Calculations on Ag1 Al3 Cu1 in P3m1 with EAM (force field) yield a wavenumber of the lowest-lying optical phonon at the Brillouin zone centre (negative if imaginary) of 83.81 cm⁻¹.
With MACE-MPA-0 (machine-learned potential), we obtain for Ce2 Cu3 Zn1 in Cm a wavenumber of the lowest-lying optical phonon at the Brillouin zone centre (negative if imaginary) of 51.88 cm⁻¹.
Calculations on In2 N4 Sc1 Y1 in C2/m with DFT (PBE) yield a wavenumber of the lowest-lying optical phonon at the Brillouin zone centre (negative if imaginary) of 110.6 cm⁻¹.
Calculations on Ga3 In3 S2 Se4 in Cm with SevenNet-l3i5+D3(BJ) (machine-learned potential) yield a wavenumber of the lowest-lying optical phonon at the Brillouin zone centre (negative if imaginary) of 36.21 cm⁻¹.
Calculations on Cd4 S2 Se1 Te1 in Cm with PET-OMat-S+D3(BJ) (machine-learned potential) yield a wavenumber of the lowest-lying optical phonon at the Brillouin zone centre (negative if imaginary) of 25.03 cm⁻¹.
Calculations on C1 Hf1 N2 Zr2 in I4mm with SevenNet-0 (machine-learned potential) yield a wavenumber of the lowest-lying optical phonon at the Brillouin zone centre (negative if imaginary) of 103.6 cm⁻¹.
Calculations on C3 Nb2 Ta2 in R3m with MACE-MPA-0 (machine-learned potential) yield a wavenumber of the lowest-lying optical phonon at the Brillouin zone centre (negative if imaginary) of 69.05 cm⁻¹.
Calculations on In2 Se1 Te1 in P3m1 with PET-MAD-S 1.6+D3(BJ) (machine-learned potential) yield a wavenumber of the lowest-lying optical phonon at the Brillouin zone centre (negative if imaginary) of 18.88 cm⁻¹.
Calculations on Hf2 S3 Se5 Sn2 in Cm with PET-OMat-S+D3(BJ) (machine-learned potential) yield a wavenumber of the lowest-lying optical phonon at the Brillouin zone centre (negative if imaginary) of 36.91 cm⁻¹.
Calculations on As1 Ga1 In2 Sb2 in Imm2 with DFT (PBEsol) yield a wavenumber of the lowest-lying optical phonon at the Brillouin zone centre (negative if imaginary) of 40.84 cm⁻¹.
Calculations on WIrO4 in P21/c with MACE-MPA-0 (machine-learned potential) yield a wavenumber of the lowest-lying optical phonon at the Brillouin zone centre (negative if imaginary) of 95.73 cm⁻¹.
Calculations on O4 Pt1 Rh1 in Cmmm with DFT (PBE) yield a wavenumber of the lowest-lying optical phonon at the Brillouin zone centre (negative if imaginary) of -142.1 cm⁻¹.